Calculated properties

Q: What does r²SCAN give for the complex formed by a substitutional Zn atom and F in an interstitial position in elemental silicon (M<sub>tot</sub> = 2 μ_B at q = +1, M<sub>tot</sub> = 1 μ_B at q = 0) (remark: the spin is unsure; one charge would lose its carrier to a band)?
A: The offset ΔQ of the potential energy curve minima for charge states +1 and 0 is 2.77 amu^½ Å and the maximum atomic displacement between charge states +1 and 0 is 0.47 Å.

Q: What does r²SCAN give for the complex formed by Al substituting for Zn and P substituting for Te in zinc telluride (charge 0, C3v symmetry, atom: the defect's Al, with 1 P and 3 Te as neighbours) (remark: the defect has a further local mode, which wasn't calculated; further local modes may be missing)?
A: The Einstein wavenumber ν̃_E in the stiffest direction with the remaining atoms held fixed is 329 1/cm, the middle principal Einstein frequency of the atom with the rest of the lattice held fixed is 263 1/cm and the ν̃_E (softest axis, all other atoms fixed) is 263 1/cm.

Task: estimate the ωB97M-V/SMD//B3LYP-D4 result for the aqueous cleavage of the Si-O bond of Si(OH)F2-OSi(OH)3 (a cluster model of SiO2) by two HF (3 further explicit waters, etchant at 1 mol/L, its parts already together, associative path) (remark: this method missed its lab check).
Answer: third-intermediate (adduct) electronic energy relative to the reactants at infinite separation -93.4 kJ/mol, TS4 electronic energy for the H-transfer step referenced to the reactants at infinite separation -88.5 kJ/mol, electronic energy of the adduct formed as the fourth intermediate, taking the reactants at infinite separation as zero -97.7 kJ/mol, electronic energy change from the separated reactants to the fifth transition state (silicon–oxygen bond cleavage) -71.0 kJ/mol and ΔE<sub>el</sub>(separated reactants → product complex) -82.1 kJ/mol

Q: What does r²SCAN give for an O atom (bonded to 3 Ga; 2.43 Å from the defect) at an O vacancy holding one H (charge +1; as H on metal; the missing O was bonded to 3 Ga; nearest metals Ga at 1.8 Å, Ga at 1.8 Å, Ga at 2.0 Å, Zn at 2.9 Å and Ga at 3.0 Å) in amorphous Ga-Zn oxide (Ga:Zn = 5:1) (remark: not checked against measurements; a learned potential made the glass; without the cell's charged background, about 0.2 eV higher per unit of positive charge; with the core hole its sign may differ)?
A: The O 1s XPS binding energy shift (initial-state approximation) referenced to the mean of all O sites in the defect-free film is -0.32 eV and the initial-state ΔBE(O 1s) vs. the same atom without the defect is 0.17 eV.

Q: What does r²SCAN+rVV10 give for a rearranged form of fluorinated α-Al2O3(1-102), with terminal F and bridging F, after replacing 3.3 O per nm² by 2 F each (in-plane supercell area: 1.22 nm2) (remark: a rebuilt layer, which a real surface needn't reach; from a provisional projection)?
A: The mean ICOHP of the intact back bonds to F before the modification (lifted surface Al bonded to 1 F of the added atoms) is -4.90 eV and the mean ICOHP of the intact back bonds to F after the modification (lifted surface Al bonded to 1 F of the added atoms) is -5.19 eV.

Task: estimate the r²SCAN with semicore states result for an O atom (bonded to 3 In at 2.05 to 2.08 Å) in amorphous In-Ga-Zn oxide (In:Ga:Zn = 5:1:6) (defect-free, quenched sample 5) (remark: such values missed their lab check; a learned potential made the glass).
Answer: ¹⁷O QCC (C_Q) 5.23 MHz

Task: estimate the PBEsol result for the band of the less bonded S-H stretch of hydrogen-bonded SH2 bonded to Zn (the higher in wavenumber of 2 such; one mode per cell) at the reacting site after the step S-H* + SiMe3(NMe2) → S-SiMe3* + HNMe2 on zinc-blende ZnS(110), with one H2S for each top Zn, a third of them split into SH and H (1.2 nm² cell) (remark: the product may have lower forms).
Answer: average bond length for the stretching mode 1.376 Å

Task: estimate the HSE06 on r²SCAN geometries result for an O atom (bonded to 2 In and 1 Ga; 2.81 Å from the defect) at an O vacancy holding one H (charge +1; as H on metal; the missing O was bonded to 3 Ga; nearest metals Ga at 1.7 Å, Ga at 1.9 Å, Ga at 2.4 Å, Ga at 3.6 Å and Ga at 3.8 Å) in a-InGaZnO (In:Ga:Zn = 1:4:1) (remark: such values missed their lab check; a learned potential made the glass).
Answer: ¹⁷O QCC (C_Q) 5.35 MHz